| compound | symmetry | system | functional | remark | result | expt. |
|---|---|---|---|---|---|---|
| TiNb5Ta2C6 | Amm2 | - | MS0 | - | density of states within about 0.4 eV of the Fermi level 0.427 states/eV per atom | - |
| HfNi2Si2 | I4/mmm | - | r²SCAN+SOC | - | density of states within about 0.4 eV of the Fermi level 0.525 states/eV per atom | - |
| AuCu5Sn6 | R-3 | - | DFT-r2SCAN | - | density of states within about 0.4 eV of the Fermi level 0.322 states/eV per atom | - |
| YbAu2 | I4/mmm | - | DFT-PBEsol | - | density of states within about 0.4 eV of the Fermi level 5.326 states/eV per atom | - |
| Ba2Ga7Sn | P-4m2 | neutral Ga vacancy (site 3 of 5), 30-atom cell | DFT-HSE06 | - | density of states within about 0.4 eV of the Fermi level 0.267 states/eV per atom | - |
| Y4SiGeTe2 | P2/m | - | r²SCAN+rVV10+SOC | - | density of states within about 0.4 eV of the Fermi level 0.161 states/eV per atom | - |
| Pt7Ag5 | Cm | Ga_Pt (site 5 of 7), 1-in-21 replacement | DFT-HSE06 | - | density of states within about 0.4 eV of the Fermi level 0.558 states/eV per atom | - |
| Nb4VN5 | P-6m2 | - | optB88-vdW | - | density of states within about 0.4 eV of the Fermi level 0.187 states/eV per atom | - |
| Co3NiSi8 | P4/mmm | Bi_Si (next to 2 Co and 2 Ni), 1-in-32 replacement | DFT-HSE06 | - | density of states within about 0.4 eV of the Fermi level 0.203 states/eV per atom | - |
| Ba2IrO4 | I4/mmm | F_O (next to 1 Ir), 1-in-20 replacement | HSE12s | - | density of states within about 0.4 eV of the Fermi level 0.328 states/eV per atom | - |
| CrFe4Ir | F-43m | - | AM05 | doubtful | density of states within about 0.4 eV of the Fermi level 0.979 states/eV per atom; spin polarisation near the Fermi level -5.67 %; largest spin moment on one atom 2.716 μB | - |
| Ca2Pd3AuGa4 | P-4m2 | Au_Ca×, 30-atom simulation cell | DFT-r2SCAN | - | density of states within about 0.4 eV of the Fermi level 0.450 states/eV per atom | - |
| Pd9AgSn2 | P4/mmm | v_Sn×, 24-atom simulation cell | DFT-PBEsol | - | density of states within about 0.4 eV of the Fermi level 0.905 states/eV per atom | - |
| Hf2Cu3Ga | Fmmm | - | DFT (LDA) | - | density of states within about 0.4 eV of the Fermi level 0.689 states/eV per atom | - |
| PtPd3Ni4 | C2/m | Zn_Pd (next to 8 Ni and 4 Pd), 1-in-12 replacement | DFT-r2SCAN | doubtful: the cells may be in different spin or electronic states, so their differences needn't come from the stated change | density of states within about 0.4 eV of the Fermi level 0.943 states/eV per atom; spin polarisation near the Fermi level -64.48 %; largest spin moment on one atom 0.977 μB | - |
| SnPt2SSe5 | P3m1 | - | rVV10 | - | density of states within about 0.4 eV of the Fermi level 0.204 states/eV per atom | - |
| TaMoSSe3 | P3m1 | Sb_S (next to 3 Mo), 1-in-6 replacement | MS-PBEl | - | density of states within about 0.4 eV of the Fermi level 0.480 states/eV per atom | - |
| La9Al3O2 | P-3m1 | - | DFT-HSE06 | - | density of states within about 0.4 eV of the Fermi level 0.649 states/eV per atom | - |
| alpha-Sr2VO4 | - | Ta_V, 1-in-5 replacement | DFT-PBEsol | - | density of states within about 0.4 eV of the Fermi level 0.247 states/eV per atom; spin polarisation near the Fermi level 75.35 %; net spin moment of the cell 4.281 μB; largest spin moment on one atom 0.810 μB | - |
| Sn4S5Te3 | P3m1 | S_i×, 36-atom simulation cell | rVV10 | - | density of states within about 0.4 eV of the Fermi level 0.341 states/eV per atom | - |
| MgFeSn2O6 | R3 | v_Sn× (site 1 of 2), 40-atom simulation cell | DFT-PBEsol | - | density of states within about 0.4 eV of the Fermi level 0.103 states/eV per atom; spin polarisation near the Fermi level -25.37 %; net spin moment of the cell 20 μB; largest spin moment on one atom 3.852 μB | - |
| Hf3TiSe8 | R-3m | - | DFT (LDA) | - | density of states within about 0.4 eV of the Fermi level 0.199 states/eV per atom | - |
| Ca3Al2Si2 | C2/m | Zn_Al, 1-in-10 replacement | DFT-PBEsol | - | density of states within about 0.4 eV of the Fermi level 0.335 states/eV per atom | - |
| HfZrBi | I4mm | - | OFR2 | - | density of states within about 0.4 eV of the Fermi level 0.728 states/eV per atom | - |
| Ge3Bi2S6 | R3m | neutral Bi interstitial, 33-atom cell | DFT-HSE06 | - | density of states within about 0.4 eV of the Fermi level 0.130 states/eV per atom | - |
| RhIr2Te6 | C2/m | - | DFT-PBEsol | - | density of states within about 0.4 eV of the Fermi level 0.282 states/eV per atom | - |
| MgRh2Al | P4/mmm | - | r²SCAN+SOC | - | density of states within about 0.4 eV of the Fermi level 0.293 states/eV per atom | - |
| Ti5In2Bi | I4/mmm | Ag_In, 1-in-8 replacement | DFT-r2SCAN | - | density of states within about 0.4 eV of the Fermi level 0.943 states/eV per atom | - |
| SnNbVS6 | P3m1 | P_S (site 5 of 6), 16.7% P substitution | rVV10 | - | density of states within about 0.4 eV of the Fermi level 0.424 states/eV per atom; spin polarisation near the Fermi level 54.55 %; net spin moment of the cell 1.062 μB; largest spin moment on one atom 1.138 μB | - |
| Hf3Au2CuAl3 | P31m | - | DFT-PBEsol | - | density of states within about 0.4 eV of the Fermi level 0.481 states/eV per atom | - |
| V14PdIr | Pm-3m | - | optB88-vdW | doubtful: the average over energy may be far from the value at the Fermi level itself, and can even change the other way | density of states within about 0.4 eV of the Fermi level 1.222 states/eV per atom | - |
| corundum V2O3 | R-3c | - | DFT-r2SCAN | - | density of states within about 0.4 eV of the Fermi level 0.478 states/eV per atom; spin polarisation near the Fermi level 99.10 %; largest spin moment on one atom 1.659 μB | ordered moment 1.2 μB (for V) |